Simulation summary

[HSE06-D3(BJ)//r²SCAN+rVV10] methylated amorphous SiO2 (a model of SiOCH), with 2.8 Si-CH3 and 1.4 OH per nm², bis(ethylcyclopentadienyl)ruthenium adsorbed on a full inhibitor layer of benzoic acid (bound by PhCOOH + OH* → C7H5O2* + H2O; 0.7 per nm²), 1.45 nm² cell (remark: not checked against measurements; one patch of a glass that a learned potential made; the slab may have a lower form): energy of molecular adsorption, with negative values meaning bound = -0.92 eV
[rev-vdW-DF2//r²SCAN+rVV10] bare W(110) surface, HfI4 adsorbed on a full inhibitor layer of butanal (bound by butanal → C4H7O* + ½ H2; 4.0 per nm²), less one molecule per cell,, 1.48 nm² supercell (remark: not checked against measurements): energy of molecular adsorption, with negative values meaning bound = -1.59 eV
[ωB97M-V//r²SCAN+rVV10] β-Si3N4(0001) surface terminated with 6.0 Si-H and 6.0 NH groups per nm², Mo(CO)6 adsorbed, 1.50 nm² supercell (remark: not checked against measurements): energy of molecular adsorption, with negative values meaning bound = -0.54 eV
[r²SCAN+rVV10] bare Ru(0001) surface, HfCl4 adsorbed on a full inhibitor layer of acetylacetone (enol) (bound by Hacac → C5H7O2* + ½ H2; 2.5 per nm²), less one molecule per cell,, 1.57 nm² supercell (remark: not checked against measurements): energy of molecular adsorption, with negative values meaning bound = -1.59 eV
[HSE06-D3(BJ)//r²SCAN+rVV10] non-crystalline Al2O3 with 7.2 surface OH groups per square nanometer, MoF6 adsorbed on a full inhibitor layer of butylphosphonic acid (bound by BuPO3H2 + OH* → PC4H10O3* + H2O; 5.4 per nm²), less one molecule per cell,, 1.11 nm² supercell (remark: not checked against measurements; includes a rearrangement of the surface; one patch of a glass that a learned potential made; the reference layer relaxed to a lower form; the slab has a lower form): energy of molecular adsorption, with negative values meaning bound = -0.90 eV